First-principles data

compound & space group & theory & remark & result \\
\hline
MgNi$_4$P$_2$ & #136 & DFT-r2SCAN & - & calculated density 6.33 g cm⁻³; decomposition energy (negative if stable) -2 meV atom⁻¹; cohesive energy 4.44 eV/atom; D(E$_F$) 0.46 per eV per atom \\
Ca$_4$SmAsS$_4$ & #87 & r²SCAN+rVV10 & 4f levels left out & calculated E$_g$ 1.1 eV \\
LiMgTaO$_4$ & #91 & DFT-r2SCAN & - & net magnetic moment μ 0.0 μ_B/atom \\
Ac$_2$TiO$_5$ & #14 & DFT-r2SCAN & - & V/N 17 A^3/atom \\
Al$_2$SF$_4$ & #86 & DFT-r2SCAN & - & rigidity modulus 55 GPa; elastic modulus (E) 137 GPa \\
Ba$_3$Ga$_2$O$_6$(001) surface & #139 & DFT-r2SCAN & - & E$_{surf}$ 0.4 J/m^2 \\
ThHfN$_2$ & #166 & DFT-r2SCAN & - & calculated density 12.95 g cm⁻³; decomposition energy (negative if stable) 22 meV atom⁻¹; cohesive energy 7.27 eV/atom; D(E$_F$) 0.26 per eV per atom \\
HgIn$_2$TiS$_6$ & #141 & r²SCAN+rVV10 & - & net magnetic moment μ 0.0 μ_B/atom \\